r2SCAN+SOC predicts that Nb$_6$VAl [No. 65] has a density of states within about 0.2 eV of the Fermi level of 1.104 states/eV per atom.